DFT results

Within PBEsol on HSE06 geometries, the Ti_{Si}–Cl_{C} center in 4H-SiC (4H, charge state 0, S = 1/2, C(k) and Si(k) sites, approx. Cs symmetry) (remark: the ground state is unsure) is found to have a sum of C atomic spin populations of 0.17 electrons, a sum of Cl atomic spin populations of 0.04 electrons, a sum of Si atomic spin populations of 0.20 electrons and a sum of Ti atomic spin populations of 0.59 electrons. Within r²SCAN, a Zn atom (bonded to 4 O; 2.43 Å from the defect) at an O vacancy holding two H (charge +2; as one H on metal and a hydroxyl; the missing O was bonded to 4 In; nearest metals In at 2.1 Å, In at 2.3 Å, In at 2.3 Å, In at 2.7 Å and Zn at 3.7 Å) in amorphous In-Zn oxide (In:Zn = 2:1) (remark: such values missed their lab check; a learned potential made the glass) is found to have a nuclear quadrupole coupling constant C_Q of ⁶⁷Zn of -17.2 MHz and a η (EFG) of 0.18. Within PBEsol on HSE06 geometries, the Pd_{Si} defect in beta-Si3N4 (charge -1, spin 3/2, about Cs symmetry, nucleus: Si with 4 N at 1.68 to 1.74 Å, 3.09 Å from the atom with the most spin) (remark: the ground state is unsure; the isotropic part lacks core polarization) is found to have a Fermi-contact hyperfine coupling a for silicon-29 of 0.69 MHz and a b(²⁹Si) (A∥ = a + 2b) of -0.41 MHz. A Cl atom (bonded to W) of intact adsorbed WCl5 on bare C54-TiSi2(001) (coverage 0.64 per nm²) was studied in PBEsol ΔSCF on r2SCAN+rVV10 geometries (remark: its lab check passed, but had no case like this; the thin slab distorts; the surface is metastable, as it has a lower form; at best metastable, as a reacted form is lower; a charge-transfer final state, so the main line may lie higher), where its Cl 2p3/2 core-level binding energy relative to EF (calibrated against one experimental peak) equals 197.53 eV.